Calculated properties

Al3S4 (space group P-43m, cubic) by hybrid DFT (HSE06) => electronic DOS in a window of about ±0.2 eV centered on the Fermi energy 0.284 states/eV per atom
TiReS3Se (space group R3m, rhombohedral) by rVV10 => electronic DOS in a window of about ±0.2 eV centered on the Fermi energy 0.659 states/eV per atom, degree of spin polarisation around E_F 36.18 %, isotropic shear modulus μ (Hill approximation) 22.92 GPa, Hill Young's modulus E_H 60.01 GPa, stiffness matrix element C11 124.5 GPa, stiffness matrix element C12 79.26 GPa
TaCu5 (space group Cmmm) by DFT-PBEsol => electronic DOS in a window of about ±0.2 eV centered on the Fermi energy 0.614 states/eV per atom, isotropic shear modulus μ (Hill approximation) 50.16 GPa, Hill Young's modulus E_H 137.5 GPa, ν_VRH 0.370, longitudinal wave velocity of the polycrystalline aggregate 4.709 km/s, S-wave velocity of the polycrystalline material 2.137 km/s
Mg2SnTe3 (space group P-3m1) by DFT (LDA) => electronic DOS in a window of about ±0.2 eV centered on the Fermi energy 0.052 states/eV per atom
LuNi4Ga2Al (space group R-3m, rhombohedral), +0.5% (10-10) biaxial strain by HISS+SOC => electronic DOS in a window of about ±0.2 eV centered on the Fermi energy 0.335 states/eV per atom
Au (space group Fm-3m), +2.4% uniaxial strain along [110] by DFT (LDA) => electronic DOS in a window of about ±0.2 eV centered on the Fermi energy 0.282 states/eV per atom, average electron speed at the Fermi level 13.48 10⁵ m/s
HfVCoSi2 (space group I-4m2, tetragonal), lattice parameters set to HfZrCoSi2 values by hybrid DFT (HSE06) => electronic DOS in a window of about ±0.2 eV centered on the Fermi energy 0.375 states/eV per atom, degree of spin polarisation around E_F 18.44 %, maximum atom-resolved spin moment 2.630 μ_B
RuCu3Al4 (space group P4/mmm) by DFT (LDA) => electronic DOS in a window of about ±0.2 eV centered on the Fermi energy 0.362 states/eV per atom
Mg3YLu2Pd2Au (space group Amm2, orthorhombic) by DFT-PBEsol => electronic DOS in a window of about ±0.2 eV centered on the Fermi energy 0.759 states/eV per atom
BaMnAlIn2 (space group P4/mmm, tetragonal) by rMS-RPBEl => electronic DOS in a window of about ±0.2 eV centered on the Fermi energy 0.436 states/eV per atom
Y2Ru2Ga3 (space group C2/m, monoclinic) by DFT-PBEsol => electronic DOS in a window of about ±0.2 eV centered on the Fermi energy 0.481 states/eV per atom
HfNb4 (space group C2/m), on the lattice of TiNb4 by DFT (LDA) => electronic DOS in a window of about ±0.2 eV centered on the Fermi energy 1.373 states/eV per atom
Hf2VC2N (space group Imm2, orthorhombic) by DFT-PBEsol => electronic DOS in a window of about ±0.2 eV centered on the Fermi energy 0.387 states/eV per atom
AuZrP2 (space group P4/nmm, tetragonal) by MS-B86bl => electronic DOS in a window of about ±0.2 eV centered on the Fermi energy 0.353 states/eV per atom
Ti3Pb (space group Cmcm) by DFT-PBEsol => electronic DOS in a window of about ±0.2 eV centered on the Fermi energy 1.052 states/eV per atom
Ti3W2 (space group R-3m, rhombohedral) by DFT-PBEsol => electronic DOS in a window of about ±0.2 eV centered on the Fermi energy 1.242 states/eV per atom